## bare Si(111)-(2×2) surface with adatoms, reaction SiH3CH3(g) → SiH2CH3* + H* (dissociative adsorption; SiH2CH3 goes to the Si rest atom and H to the Si adatom) at an adatom and the nearest rest atom (bare Si and bare Si), 1.54 nm² slab cell
rev-vdW-DF2//r2SCAN+rVV10 results
remark: r2SCAN+rVV10 missed its lab check on barriers
ΔE‡ (from the adsorbed state): 0.77 eV
TS energy vs. separated reactants: 0.43 eV
ΔE‡_rev: 2.21 eV
ΔE‡_overall, largest rise from any state to a subsequent one: 0.77 eV

## α-cristobalite SiO2(101) with 4.9 single silanols per nm², reaction Hf-O-H* + SiCl4 → Hf-O-SiCl3* + HCl (next cycle's ligand exchange; following O-H* + HfCl4 → O-HfCl3* + HCl and then O-HfCl3* + H2O → O-HfCl2(OH)* + HCl and then O-HfCl2(OH)* + H2O → O-HfCl(OH)2* + HCl and then O-HfCl(OH)2* + H2O → O-Hf(OH)3* + HCl; the grafted Hf is bonded to one O and one OH of the surface), 1.63 nm² cell
RPBE//r2SCAN+rVV10 results
remark: r2SCAN+rVV10 missed its lab check on barriers
activation energy referenced to an intermediate: 0.73 eV
TS energy vs. separated reactants: 0.73 eV
barrier for the back reaction out of an intermediate: 1.00 eV
overall reaction barrier, maximum energy rise from any state to a subsequent state, including product desorption: 0.82 eV